Formula & System & Functional & Remark & Result \\
\hline
antiparallel bilayer of Bi2SeTe2 in AbCaB BaCbA stacking & stacking notation starts at the bottom, capitals mark anions & HSE06-D3(BJ) on r2SCAN+rVV10 geometries & not checked against measurements; sensitive to the layer spacing, which this method didn't relax & energy relative to AbCaB CbAcB stacking 212.32 meV per unit cell \\
antiparallel bilayer of Bi2Te3 midway between AbCaB CbAcB and AbCaB AcBaC stacking & stacking notation starts at the bottom, capitals mark anions & DFT (LDA) & not checked against measurements & energy relative to AbCaB CbAcB stacking 43.90 meV per unit cell; vertical distance between the nearest atomic planes of adjacent layers 2.907 Å \\